Computed values

When ordered Hf0.5Ti1.5Pd (space group P4mm) is calculated with TM, the theoretical energy band gap is 0.00 eV.

When Ti2CrSi2 (space group P4/mbm) is calculated with HSE06 hybrid DFT, the theoretical energy band gap is 0.00 eV.

When the (100) surface of V8Ir (space group I4/mmm) (17.8 Å film) is calculated with HSE06 hybrid DFT, the theoretical energy band gap is 0.00 eV.

We ran HSE06 hybrid DFT on the Mo4BSi (101) surface (space group P4/mcc) (7.4 Å film) and found that its theoretical energy band gap is 0.00 eV.

When the intermetallic W5Mo7 (100) surface (space group C2/m) (13.3 Å film) is calculated with DFT (PBEsol), the theoretical energy band gap is 0.00 eV.

When RhAsTe (space group P2_13) is calculated with HSE06 hybrid DFT, the theoretical energy band gap is 1.04 eV.

When the MgHN (110) surface (space group Ama2) (7.0 Å film) is calculated with WC, the theoretical energy band gap is 2.08 eV.

When the nickel bismuthide (100) surface (space group Cmcm) (5.5 Å film) is calculated with r²SCAN+rVV10, the theoretical energy band gap is 0.00 eV. When bulk NiBi (B8_1, P63/mmc) is measured, the band gap is 0 eV (a metal, no gap).

When the HgAg2SiSeTe3 (010) surface (space group Cm) (4.4 Å film) is calculated with HSE06 hybrid DFT, the theoretical energy band gap is 2.24 eV.

We ran HISS on the (100) face of hafnium palladium silicide (Hf2PdSi2) (space group C2/m) (17.9 Å film) and found that its theoretical energy band gap is 0.00 eV.

When Rb4Cd4O2SeS3 (space group P1) is calculated with HSE06 hybrid DFT, the theoretical energy band gap is 2.63 eV.

We ran DFT (PBEsol) on the intermetallic TaSn2 (100) surface (space group Fddd) (5.6 Å film) and found that its theoretical energy band gap is 0.00 eV.

We ran HSE12 on silver tin chloride (AgSnCl3) (space group R-3) and found that its theoretical energy band gap is 4.09 eV.

When the intermetallic Mg7Sn (100) surface (space group I4/mmm) (8.9 Å film) is calculated with HSE06 hybrid DFT, the theoretical energy band gap is 0.00 eV.

When the intermetallic Ni2AuSn4 (11-20) surface (space group R-3m) (6.3 Å film) is calculated with HSE06 hybrid DFT, the theoretical energy band gap is 0.00 eV.

When the (110) face of lanthanum oxide (La2O) (space group P4/mmm) (5.1 Å film) is calculated with HSE06 hybrid DFT, the theoretical energy band gap is 0.00 eV.